DFT results

wurtzite ZnO with Be on 8.33% of the cation sites, (0001) film at -2% biaxial strain, one quasi-random Zn44Be4O48 cell | GGA-PBEsol (remark: not checked against measurements) | thickness coupling coefficient kt² 3.9 %
gas-phase reaction Ru(iPr-fmd)3 → Ru(iPr-fmd)2 + iPr-fmd, iPr-fmd: N,N'-diisopropylformamidinato | a collision-limit estimate on ωB97M(2)//PBE0-D3(BJ) (remark: not checked against measurements) | log10 of the upper limit to the high-pressure-limit rate constant (s⁻¹) at 200 °C -11.3 | log10 of the upper limit to the high-pressure-limit rate constant (s⁻¹) at 300 °C -5.5 | log10 of the upper limit to the high-pressure-limit rate constant (s⁻¹) at 400 °C -1.4
SiO2 on Si0.75Ge0.25(001) strained to Si, Si atom (bonded to 1 H at 1.48 Å and 3 Si at 2.36 to 2.42 Å; 0.8 Å into the Si0.75Ge0.25 from the interface) in a stack | HSE (remark: one small model of the interface; the alloy is an ordered stand-in) | ground-state intrinsic atomic orbital charge q_IAO of Si 0.10 e
Ruddlesden-Popper form of Sr3Ti2O7, (001) film at -2% biaxial strain, space group Ccce, the ideal Ruddlesden-Popper cell's axes a ≤ b | GGA-PBEsol (remark: the same calculation in PBEsol on the r2SCAN+rVV10 structure missed its lab check) | clamped-ion permittivity ε_∞,a 5.59 | relative permittivity at optical frequencies for E ∥ b 5.59 | high-frequency dielectric constant along c 5.21
gas-phase dissociative electron attachment e⁻ + Rh(MeCp)(C4H6) → Rh(C4H6)⁻ + MeCp, ligand: butadiene | B2GP-PLYP-D3(BJ)//ωB97X-D3(BJ) (remark: not checked against measurements; a ground state's spin is unsure) | reaction threshold energy from thermochemistry at 0 K 4.00 eV
amorphous Al2O3 with 7.2×10¹⁴ OH/cm², reaction [C5H7O2]* + Mo(NMe2)4 → NMe2* + [C5H7O2]Mo(NMe2)3* (Mo(NMe2)4 = tetrakis(dimethylamido)molybdenum) at a full inhibitor layer of acetylacetone (enol) (bound by Hacac + OH* → C5H7O2* + H2O; 3.6 per nm²), less one molecule per cell,, 1.11 nm² periodic slab, gas held at 10 Pa | transition-state theory on HSE06-D3(BJ)//r2SCAN+rVV10 (remark: not checked against measurements; a higher saddle may lie on the way; an unconfirmed saddle; one patch of a glass that a learned potential made; the product can fall back, so it assumes a further step that takes 1 s; the slab has a lower form; with estimated vibrations) | log10 of the site-normalised net rate (s⁻¹) at 150 °C, parallel reactions not considered -31.7 | log10 of the site-normalised net rate (s⁻¹) at 250 °C, parallel reactions not considered -29.1 | log10 of the site-normalised net rate (s⁻¹) at 350 °C, parallel reactions not considered -27.4
reactant complex of the gas-phase protolysis MoH2Cp2 + HI → MoHCp2I + H2, spin multiplicity 1 | r2SCAN-D4//ωB97X-D3(BJ) (remark: not checked against measurements) | H − H(separated reactants) at 298 K -36.0 kJ mol⁻¹
OH⁻ attack on a SiH2(OH)-GeH3 cluster representing SiGe with Si–Ge bond rupture in aqueous medium, associative pathway, 3 additional explicit waters, etchant concentration 1 mol/L | PBE0-D3(BJ)/SMD//B3LYP-D4 (remark: this method missed its lab check; in ωB97M-V/SMD it lies below a neighboring minimum, so is no barrier from that side) | Gibbs energy at 25 °C of the second transition state, where the silicon–germanium bond breaks, referenced to infinitely separated reactants 7.9 kJ mol⁻¹
F at the coincidence interface of Rh(111) with two sheets of graphene, one solute atom per 0.81 nm², matched at 13:16 surface cells, rotated by 13.9°, graphene strained by -1.6% and -1.6% | RPBE+D4 (remark: the same calculation in r2SCAN missed its lab check; an idealized interface, with no sites tried inside the graphene) | Rice-Wang ΔW_sep per solute, solute retained on the cleaved Rh surface (< 0 embrittling) -0.96 eV
single Cu adatom on one layer of pseudomorphic Pt on Ir(111) | transition-state theory on PBEsol with r2SCAN+rVV10's prefactor (remark: not checked against measurements; the added element's arrangement is assumed; only a scale, as the barrier is under 3 kT) | hop frequency per pathway in the easiest direction at 400 °C 1.3e+11 s⁻¹
MgAl2Si2 [P-3m1, trigonal], cell and coordinates from the r²SCAN meta-GGA | r²SCAN | ρ₀λ product along a (constant mean free path approximation) 71.4 ×10⁻¹⁶ Ω m² | ρ₀λ product along c (constant mean free path approximation) 61.0 ×10⁻¹⁶ Ω m² | ρ_0λ from the directionally averaged conductivity in the constant-mean-free-path approximation 67.6 ×10⁻¹⁶ Ω m²
a-HfO2 with OH coverage of 6.7 nm⁻², C atom (bonded to 3 H and C) of intact adsorbed EtSH, surface concentration Γ = 0.84 nm⁻² | HSE06 ΔSCF on r2SCAN+rVV10 geometries (remark: its lab check passed, but had no case like this; one small patch, and a learned potential made the glass) | C 1s BE (vs. E_vac of the adsorbate-free surface, one-point calibration to experiment) 289.76 eV
amorphous In-Zn-O with In:Zn = 1:1, O atom (bonded to 2 In and 2 Zn; to 2 In and 3 Zn without the defect; 3.43 Å from the defect) at interstitial H (charge +1; as a hydroxyl; nearest metals Zn at 2.4 Å, Zn at 2.6 Å, In at 2.6 Å, In at 2.8 Å and In at 3.0 Å) | r²SCAN (remark: not checked against measurements; a learned potential made the glass; without the cell's charged background, about 0.2 eV higher per unit of positive charge; with the core hole its sign may differ) | initial-state O 1s core-level binding energy shift relative to the O average in the defect-free film 0.11 eV | initial-state O 1s core-level binding energy shift relative to the same atom in the defect-free structure 0.01 eV
one added water molecule (whole or as two hydroxyls) in amorphous In-Zn oxide (In:Zn = 1:3) | HISS (remark: a learned potential made the glass; not checked against measurements, and a related check on crystals missed; the sites that gave a value needn't be typical) | standard deviation over sites beside voids of the energy as two hydroxyls less that as the whole molecule 0.26 eV
Co/Si-terminated CoSi(100) with one Si atom 0.6 Å below the surface replaced by Zn | rev-vdW-DF2 | h_Zn above the clean-surface top atomic plane -0.44 angstrom | off-site relaxation distance of zinc 0.21 angstrom | Zn–Co nearest-neighbour distance 2.36 angstrom | Zn–Si nearest-neighbour distance 2.63 angstrom | q_Bader(Zn) 0.25 e | largest atomic displacement in the host lattice 0.18 angstrom
dissociation of SbO(OH) into Sb(OH) and O in the gas phase | PBE0-D3(BJ)//ωB97X-D3(BJ) (remark: not checked against measurements) | D_0 4.61 eV